Computed values

Pca2₁ ZrO2, (101) thin film, -1% biaxial misfit strain, collective polarization reversal with the roles of the polar and spacer layers interchanged | PBEsol (remark: not checked against measurements) | ½ΔP on switching, c-axis component 56.9 μC/cm²
wurtzite-phase ZnS, stress-free, uniform polarization reversal through the layered hexagonal structure | r²SCAN | ½ΔP on switching, c-axis component 63.5 μC/cm²